1. monoclinic HfO2 (#14), substitutional N impurity at the O site paired with a Li interstitial defect, charge +1, spin 1/2, on the O site with 3 Hf at a mean 2.08 Å, about C1 symmetry, nucleus: Hf with 6 O at 2.05 to 2.24 Å and 1 N at 2.14 Å, 2.14 Å from the atom with the most spin: r²SCAN on HSE06 geometries (remark: this charge is never the stable one) net spin on the atom (in its Voronoi cell) 0.002 electrons
2. 4H-SiC (P63mc), Be on Si's site next to Cl on C's site, 4H polytype, charge 0, spin 1/2, on the hexagonal site of C and the quasi-cubic site of Si, about C1 symmetry, nucleus: Si with 3 C at 1.83 Å, 1 Cl at 2.50 Å and 3 Si at 2.63 to 2.65 Å, with the most spin: DD-PBE0 on HSE06 geometries net spin on the atom (in its Voronoi cell) 0.304 electrons